| Compound | Method | Remark | Dissociation energy at 0 K [eV] |
|---|---|---|---|
| gas-phase dissociation of the loosely bound GaH2(NH3)⁻ complex into GaH2⁻ and NH3 | ωB97M-V//ωB97X-D3(BJ) | not checked against measurements | 0.26 |
| gas-phase dissociation Si(SiMe3)Cl2⁺ → SiCl2 + SiMe3⁺ | ωB97M-V//ωB97X-D3(BJ) | not checked against measurements | 1.12 |